When Ga₂SbSe₂ [R3̄m] is calculated with r2SCAN+rVV10, the volume per atom is 27.1 Å3/atom.